When Mn2Co4GaSn (R-3m, no. 166) is calculated with r2SCAN, the abs(m_spin) on Mn (SOC) is 3.17 μB, the abs(m_spin) on Co (SOC) is 1.02 μB and the total ms (with SOC) is 9.79 μB per formula unit.

We ran r²SCAN+rVV10 on C12H6Li2O4 (P21/c, no. 14) and found that its average atomic basin volume of lithium from Bader analysis is 3.2 Å³, its average atomic basin volume of hydrogen from Bader analysis is 5.6 Å³, its average atomic basin volume of carbon from Bader analysis is 9.4 Å³ and its average atomic basin volume of oxygen from Bader analysis is 17.6 Å³.